compound, space group, functional, result
ScCu4ZnGa2, R-3m, r2SCAN meta-GGA, 3d-projected electron count per Sc site in the occupied bands 2.0; barycentre of the filled part of the Sc 3d band referenced to the Fermi energy -2.04 eV; 3d-projected electron count per Cu site in the occupied bands 9.7; barycentre of the filled part of the Cu 3d band referenced to the Fermi energy -3.48 eV; 3d-projected electron count per Zn site in the occupied bands 10; barycentre of the filled part of the Zn 3d band referenced to the Fermi energy -7.81 eV
Ca3Zr2TaN6, C2/m, r2SCAN meta-GGA, 4d-projected electron count per Zr site in the occupied bands 2.2; barycentre of the filled part of the Zr 4d band referenced to the Fermi energy -4.49 eV; 5d-projected electron count per Ta site in the occupied bands 2.8; barycentre of the filled part of the Ta 5d band referenced to the Fermi energy -4.96 eV; 2p-projected electron count per N site in the occupied bands 4.4; barycentre of the filled part of the N 2p band referenced to the Fermi energy -4.10 eV